Calculated properties

* lithium cobalt fluoride (Li₅Co₂F₁₂) (space group P312): r2SCAN+U volume 9.5 Å³/atom
* CoCs₄SiO₆ (space group Amm2): r2SCAN+U energy of formation -1.94 eV/atom
* AlFeCa₂AsO₃ (space group P4/nmm): r²SCAN net moment 0.00 μB/atom
* Cs3OI (space group Pm-3m): r²SCAN calculated band gap 0.90 eV
* intermetallic Ti₃FeCo₂ (space group P3̄m1): r²SCAN net moment 0.30 μB/atom
* SrMgVN3 (space group C2/c): r²SCAN volume 12.4 Å³/atom
* AuK₂OI (space group Imma): PBE density 4.98 g/cm³, energy above competing phases 148 meV/atom, cohesive energy 2.82 eV/atom
* strontium hafnium oxide (SrHfO₃) (space group R3̄): PBE0 volume 14.8 Å³/atom
* cubic perovskite SrLiF₃: HSE06 calculated least direct gap 9.55 eV
* NaSbS₂ (space group C2): r2SCAN+rVV10 density 3.70 g/cm³, energy above competing phases 7 meV/atom, cohesive energy 3.33 eV/atom; vs measured: NaSbS2 (β, NaCl type, high-temperature modification, Fm-3m): density = 3.54 g/cm³ (directly measured, not X-ray density)
* Sc₂Ba₃O₅Cl₂ (space group I4/mmm): optB86b-vdW volume 18.0 Å³/atom
* CsZnGaS3 (space group C2221): r²SCAN energy of formation -1.06 eV/atom
* intermetallic Ti₂RuOs (space group Fm3̄m): r²SCAN volume 14.5 Å³/atom
* MgB₂F₈ (space group P3̄m1): vdW-DF-cx energy of formation -3.06 eV/atom
* lanthanum magnesium antimonide (LaMgSb) (space group I4/mmm): r²SCAN net moment 0.00 μB/atom
* silver iron selenide (AgFe₃Se₅) (space group Cm): HSE06 calculated least direct gap 1.35 eV